Computed values

Calculations on a Cl atom (bonded to Si of the surface) of reacted NbCl5 (split into Cl3Nb (on Ni and Si), Cl (on Si) and Cl (on Ni and Si)) on bare (010) surface of NiSi (space group Pnma, b < a and b < c) (adsorbed at an areal density of 0.89/nm²) with r2SCAN on r2SCAN+rVV10 geometries (remark: the thin slab distorts; the surface is metastable, as it has a lower form; other products may be lower) yield a Bader charge on Cl in the ground state of -0.73 e, a Bader charge of Cl with the core hole (hole charge included) of -0.07 e and a core-hole-induced increase in the adsorbate's Bader electron count (overestimates CT) of 0.47.
Calculations on an O atom (bonded to 2 In and 2 Ga; 3.27 Å from the defect) at an O vacancy holding one H (charge -1; as H on metal; the missing O was bonded to 3 Ga; nearest metals Ga at 1.7 Å, Ga at 1.8 Å, Ga at 2.2 Å, In at 3.2 Å and Ga at 3.4 Å) in amorphous indium-gallium oxide (1:5 In:Ga) with r²SCAN (remark: not checked against measurements; a learned potential made the glass; metals trap two of the electrons, and in HSE06 such forms are almost never as stable as charge +1; without the cell's charged background, about 0.2 eV higher per unit of positive charge; with the core hole its sign may differ) yield an O 1s XPS binding energy shift (initial-state approximation) referenced to the mean of all O sites in the defect-free film of 0.26 eV and an initial-state oxygen 1s core-electron binding energy minus that of the same atom without the defect of 0.46 eV.
Calculations on an In atom (bonded to 6 O at 2.10 to 2.37 Å) in amorphous phase of In-Ga-Zn-O with 3:2:1 cation stoichiometry (melt-quench model no. 3, without defects) with r²SCAN (remark: such values missed their lab check, which had only other elements; a learned potential made the glass) yield an indium-115 quadrupolar coupling C_Q of 150 MHz and an asymmetry η_Q of the quadrupole coupling tensor of 0.68.
With r²SCAN, we obtain for a Ga atom (bonded to 5 O and 1 H; to 5 O without the defect; 2.02 Å from the defect) at interstitial H (charge -1; as H on metal; nearest metals Ga at 1.6 Å, Ga at 2.0 Å, Ga at 2.7 Å, Ga at 2.9 Å and Ga at 2.9 Å) in glassy Ga2O3 (remark: not checked against measurements; a learned potential made the glass; usually not the lowest form at this charge; without the cell's charged background, about 0.2 eV higher per unit of positive charge; with the core hole its sign may differ) a Ga 1s XPS binding energy shift (initial-state approximation) referenced to the mean of all Ga sites in the defect-free film of -0.23 eV and an initial-state gallium 1s core-electron binding energy minus that of the same atom without the defect of -0.35 eV.
With r²SCAN, we obtain for an O atom (bonded to 1 In, 1 Ga and 2 Zn; 3.66 Å from the defect) at an O vacancy with one H 2.2 Å away (charge -1; as H on metal; the missing O was bonded to 2 In and 1 Zn; the metals nearest to the vacant site are Zn at 1.7 Å, In at 2.0 Å, In at 2.4 Å, Zn at 2.9 Å and Ga at 3.5 Å) in amorphous In-Ga-Zn oxide (In:Ga:Zn = 2:1:2) (remark: such values missed their lab check; a learned potential made the glass; metals trap two of the electrons, and in HSE06 such forms are almost never as stable as charge +1) a ¹⁷O quadrupolar coupling constant C_Q of -1.43 MHz and an asymmetry η_Q of the quadrupole coupling tensor of 0.33.
With RPBE//rev-vdW-DF2, we obtain for the decomposition of Si2Cl6* into SiCl2SiCl3* and Cl* over Si-terminated C54 TiSi2(111) with N(CH3)2 preadsorbed at 3.7 × 10¹⁴ cm⁻² (A = 1.36 nm²) (remark: the barrier may be too low, as DFT didn't follow the whole path; the reactant is unbound in this method, so this means little) an activation energy (E_a) relative to the adsorbed reactant state of 1.04 eV.
Calculations on an unsupported (0001) film with a thickness of 0.39 nm, made of Al3 Ir1 (P63/mmc) (3 atomic layers, Al termination top and bottom, bulk-truncated d_12 = 1.32 Å to the mixed Al/Ir layer, 300 K, I ∥ [1-100]) with r²SCAN (remark: not checked against measurements; magnetic here, unlike the bulk, perhaps spuriously; another spin state competes) yield a Sharvin conductance per width G_Sh/W at a Fermi-level offset of -0.2 eV of 2.25 G₀/nm, a Sharvin conductance per width G_Sh/W at a Fermi-level offset of -0.1 eV of 2.80 G₀/nm, a Sharvin conductance per width G_Sh/W at a Fermi-level offset of +0.1 eV of 2.58 G₀/nm and a Sharvin conductance per width G_Sh/W at a Fermi-level offset of +0.2 eV of 2.47 G₀/nm.
With HISS, we obtain for Si on C's site near the interface of SiO2 on 4H-SiC(1-100) (5.6 Å into the 4H-SiC from interface 1, at a site bonded to 4 Si) (remark: one site in one model; shallow levels aren't counted) an equilibrium charge state for E_F = E_VBM of 4H-SiC of 2 e and an equilibrium defect charge with E_F aligned to the bottom of the conduction band of 4H-SiC of 0.00 e.
With optB88-vdW//rev-vdW-DF2, we obtain for the reaction Ru(hfac)2(CO)2* → Ru(hfac)2(CO)* + CO* on Ru(0001) precovered with 5.0 H per nm² (1.59 nm² cell, hfac: hexafluoroacetylacetonate) (remark: the same calculation in rev-vdW-DF2 missed its lab check on clean surfaces' barriers; the search may have missed a lower arrangement of the layer) an activation energy (E_a) relative to the adsorbed reactant state of 0.27 eV and a change in transition-state energy from the clean surface, with both energies relative to the gas of 0.14 eV.
With r2SCAN+rVV10, we obtain for the removal of one surface atom as LaBr3(g) on initially bare hexagonal La2O3(0001) after adsorption of 7.5 HBr per nm² (cell area 1.20 nm²) (remark: not checked against measurements; a rebuilt layer, which a real surface needn't reach; an upper bound) a minimum removal energy over the sites sampled, any ligands coming from the surface of 6.99 eV.
With transition-state theory on rev-vdW-DF2//r2SCAN+rVV10, we obtain for the etch step O3(g) → O (on 1 S) + O2 (near the surface, with no covalent bond to it) (O3 breaking its O-O bond) on ML WS2 (cell area 1.39 nm²) (remark: not checked against measurements; a spin crossing wasn't calculated) a log10 of the gas-surface reaction rate per open site in s⁻¹ at 1 Torr and 25 °C, gas phase as the initial state of -4.4, a log10 of the gas-surface reaction rate per open site in s⁻¹ at 1 Torr and 250 °C, gas phase as the initial state of -1.2, a log10 of the gas-surface reaction rate per open site in s⁻¹ at 1 Torr and 600 °C, gas phase as the initial state of 0.7, a log10 of the surface reaction rate constant in s⁻¹ at 25 °C, from the adsorbed state of 2.5 and a log10 of the surface reaction rate constant in s⁻¹ at 250 °C, from the adsorbed state of 6.9.
With r2SCAN ΔSCF on r2SCAN+rVV10 geometries, we obtain for a C atom (in C10H10O3Sc; bonded to H and 2 C; C-C 1.35 to 1.49 Å) of the adsorbed product of the step O-Sc(C5H5)2* + O3 → O-Sc(C5H5)(C5H5O3)* (earlier: ScCp3 binds at O-H and loses Cp as CpH) on silanol-terminated SiO2 (α-cristobalite, (101) face) with 4.9 single ≡Si–OH sites per nm² (adsorbed at an areal density of 0.61/nm²) (remark: its lab check passed, but had no case like this; the product may have lower forms) a C 1s binding energy (referenced to the vacuum level of the adsorbate-free surface, calibrated to one measured line) of 289.10 eV.
Calculations on a Zn atom (bonded to 6 O at 2.01 to 2.44 Å) in amorphous phase of In-Ga-Zn-O with 5:1:6 cation stoichiometry (melt-quench model no. 7, without defects) with r²SCAN (remark: such values missed their lab check; a learned potential made the glass) yield an electric quadrupole interaction constant C_Q(⁶⁷Zn) of -21.4 MHz and an asymmetry η_Q of the quadrupole coupling tensor of 0.71.
Calculations on the polar Pca2₁ phase of HfO2 with 6.25 cat.% Nd and compensating vacancies on 1.56% of O sites (in-plane lattice fixed to the polar phase's (001) plane at 0% biaxial strain, most stable orientation of this phase, one Hf30Nd2O63 special quasirandom structure) with r2SCAN+rVV10 (remark: not checked against measurements) yield an energy difference from the polar Pca2_1 film, E − E_film(Pca2_1) of 0.0 meV per formula unit.
With G0W0@ωB97X-D3(BJ)//ωB97X-D3(BJ), we obtain for gaseous WOCl4(NCMe) (name: (acetonitrile)tetrachlorooxotungsten) (remark: not checked against measurements) an E_B of occupied level 7 (numbered from the HOMO, degenerate levels grouped) of 13.5 eV, an E_B of occupied level 8 (numbered from the HOMO, degenerate levels grouped) of 13.9 eV, an E_B of occupied level 9 (numbered from the HOMO, degenerate levels grouped) of 14.2 eV, an E_B of occupied level 10 (numbered from the HOMO, degenerate levels grouped) of 14.6 eV, an E_B of occupied level 11 (numbered from the HOMO, degenerate levels grouped) of 14.7 eV and an E_B of occupied level 12 (numbered from the HOMO, degenerate levels grouped) of 16.9 eV.
Calculations on a Ga atom (bonded to 4 O; 3.33 Å from the defect) at an O vacancy holding two H (charge +2; as one H on metal and a hydroxyl; the missing O was bonded to 1 In, 1 Ga and 2 Zn; nearest metals Zn at 1.9 Å, Zn at 2.0 Å, Ga at 2.2 Å, In at 2.4 Å and Ga at 3.5 Å) in amorphous phase of In-Ga-Zn-O with 1:4:1 cation stoichiometry with r²SCAN (remark: not checked against measurements; a learned potential made the glass; the structure isn't a minimum in HSE06; without the cell's charged background, about 0.2 eV higher per unit of positive charge; with the core hole its sign may differ) yield a Ga 1s XPS binding energy shift (initial-state approximation) referenced to the mean of all Ga sites in the defect-free film of -0.02 eV and an initial-state gallium 1s core-electron binding energy minus that of the same atom without the defect of -0.09 eV.
With harmonic transition-state theory on rev-vdW-DF2, we obtain for the dissociation of adsorbed CH2CH2I into adsorbed C2H4 and I on Co(0001) (remark: this method missed its lab check on barriers; no saddle, as the path falls straight to the products; a reactant or product has no intact minimum) a log10 k_b (s⁻¹ per site, unit coverages) at 300 °C of -6.5.
Calculations on the band of the antisymmetric stretch of H bonded to Si and Sn (one mode per cell) at the reacting site after the step SnH4(g) → SnH3* + H* (at neighbouring atoms of two dimers in one row (bare Si and bare Ge)) on (2×1) reconstruction of clean Si(001) (simulation cell of 2.4 nm²) with GGA-PBEsol (remark: not checked against measurements; the product may have lower forms) yield an IR intensity per cell with the field normal to the surface of 75 km/mol.
With GGA-PBEsol, we obtain for Al segregated at the Σ7 (321)[-111] symmetric tilt grain boundary in fcc Ir (1 solute atom per 0.83 nm²) (remark: only its sign in r2SCAN was checked against measurements) a change in Griffith work of interfacial separation per solute atom (Rice-Wang, negative if embrittling), solute at the energetically preferred site on either fracture surface of -1.01 eV.
With HSE06 + a hydrogenic model with r2SCAN's band mass, we obtain for Ag in an interstitial position (Ag_i) in 2H-MoS2 (remark: a lower state may be missing; less sure for a partly filled d or f shell; this method missed its lab check) a (1+/0) defect level above the top of the valence band of 1.26 eV and a (1+/0) defect level below the bottom of the conduction band of 0.09 eV.
With HSE06 on r2SCAN geometries, we obtain for oxygen-doped germanium (Fd-3m) with a substitutional dopant concentration of 6.8×10²⁰ cm⁻³ (1.56 at.%) (periodic array of neutral dopants, at the undoped r2SCAN lattice, site symmetry mm2, no spin-orbit coupling, conduction band edge taken at L) (remark: not checked against measurements; another form is close in energy, and other methods may prefer it) an energy of the lowest VBM-derived level in the doped crystal relative to the undoped VBM of -0.275 eV, a spectral weight of the lowest VBM-derived level of 17 %, a valence band edge shift due to doping (second split component from the bottom) of -0.163 eV, a spectral weight of the second-lowest VBM-derived level of 29 %, a ΔE_VB of the third-lowest split valence band edge level on doping of -0.015 eV and a SW of the third-lowest valence-band-edge sublevel of 28 %.
With r²SCAN, we obtain for Ru2Al3 (I4/mmm) (Os2Al3-type structure, in shear on (001) along [010], other stresses relaxed) a strain along the plane normal under 21% shear of 0.3 %, a strain along the plane normal under 22.9% shear of 0.3 %, a strain along the plane normal under 24.5% shear of 0.4 %, a strain along the plane normal under 26.2% shear of 0.5 % and a strain along the plane normal under 28% shear of 0.9 %.
With ωB97M-V/SMD//B3LYP-D4, we obtain for the second intermediate in the aqueous cleavage of the Si-Si bond of SiH2F-SiH3 (a cluster model of silicon) by water (helped by H3PO4) (3 further explicit waters, etchant at 1 mol/L, associative path; at this point: with the bond broken and a new group on the center) a q_IAO(central Si) of 1.44 e, a charge of the departing Si atom in the intrinsic atomic orbital basis of -0.20 e and a Wiberg bond order of the new Si–O bond of 0.79.
With r2SCAN ΔSCF on r2SCAN+rVV10 geometries, we obtain for a C atom (in CH3In; bonded to 3 H and In) of the adsorbed product of the step O-H* + O-InMe2* → (O)2InMe* + CH4 (earlier: InMe3 binds at O-H and loses Me as CH4) on hydroxylated α-Al2O3(0001), with 15.3 bridging OH per nm² (coverage 0.73 per nm²) (remark: not checked against measurements; the product may have lower forms) a chemical shift ΔE_b of the C 1s core level relative to C with 3 H and one In as bonded neighbours in an isolated In(CH3)3 molecule of -0.79 eV, an initial-state term of the C 1s BE shift, ref. C bonded to 3 H and In in gaseous InMe3 of -0.05 eV and a ΔE_FS, final-state part of the C 1s CLS referenced to C bound to 3 H and In in gaseous In(CH3)3 of -0.74 eV.
With GGA-PBEsol, we obtain for Co on B's site in BN (F-43m) (neutral, 2 unpaired electrons) (remark: rough, as its electronic state depends on the k-points; the force constants are rough; sensitive to a small gap between the defect's levels) a smallest eigenvalue of the on-site force-constant matrix of Co of 23.3 eV/Å², a middle eigenvalue of the on-site force-constant matrix of Co of 36.5 eV/Å² and a Co self-force constant along the stiffest principal axis of 37.3 eV/Å².
Calculations on the abstraction reaction Ti(CH3)Cl3 + CH3 → Ti(CH3)Cl2 + CH3Cl in the gas phase with CCSD(T)//ωB97X-D3(BJ) (remark: the same calculation in ωB97M-V missed its lab check on transition metals' reaction enthalpies) yield an enthalpy change from reactants to products at 298 K of 66.2 kJ/mol.
Calculations on monoclinic ZrO2, space group P21/c, with Sn substituted on 6.25% of the cation sublattice (in-plane lattice fixed to the polar phase's (001) plane at 0% biaxial strain, most stable orientation of this phase, one Zr30Sn2O64 special quasirandom structure) with r2SCAN+rVV10 (remark: not checked against measurements) yield a calculated E_g (counting any defect levels) of 4.08 eV.
With r2SCAN on r2SCAN+rVV10 geometries, we obtain for a surface O atom (bonded to H and Zn, and to Si of the adsorbate; donating an H bond to O; 0.6 Å above the adsorbate-free surface's top heavy atom) beside intact adsorbed trisilylamine on hydroxylated wurtzite ZnO(0001) (5.6 bridging OH/nm²) (adsorbed at an areal density of 0.92/nm²) (remark: the slab has an unscreened polarization field; at best metastable, as a reacted form is lower; a bond of the surface opens) a Bader charge on O in the ground state of -1.46 e and a Bader charge of O with the core hole (hole charge included) of -0.90 e.
With HISS, we obtain for interstitial H near the interface of SiO2 on Si0.5Ge0.5(001) strained to Si (8.6 Å into the Si0.5Ge0.5 from interface 1, bonded to 1 Ge + 1 Si at charge +1, bonded to 1 Si at charge -1, Fermi level at the VBM of Si0.5Ge0.5, against H2 molecules) (remark: one site in one model; includes a wider rearrangement of the stack; not checked against measurements) a formation energy (q = +1) of 1.18 eV and a formation energy (q = 0) of 1.96 eV.
Calculations on SiH2I2* dissociation into SiHI2* and H* on the Si-terminated (112) surface of tetragonal MoSi2 with 6.5 preadsorbed Br atoms per nm² (A = 1.24 nm²) with r2SCAN+rVV10//rev-vdW-DF2 (remark: the same calculation in rev-vdW-DF2 missed its lab check on clean surfaces' barriers; the surface itself rearranges; the layer rearranges into a higher form than its reference, and a lower one may exist; the layer has a lower arrangement that the search missed) yield an activation energy of the reverse reaction from the separately adsorbed products of 1.48 eV.
With r2SCAN+rVV10, we obtain for Ge(100)-p(2×2) + 1.6 I/nm², adsorbed on the bare buckled-dimer surface (cell area 1.28 nm²) (remark: from a provisional projection) an average back-bond ICOHP to Ge before surface modification (bonds that stay intact, surface Ge that receives 1 added I) of -4.86 eV and a post-modification mean ICOHP of surviving Ge-Ge back bonds at surface Ge bonded to 1 added I of -4.85 eV.
With LDA on PBEsol geometries, we obtain for Zn randomly substituted for Al in Al (Fm-3m) (12.0 for every 100 atomic sites of the perfect crystal) a density of states at the Fermi level of 0.37 states/(eV atom).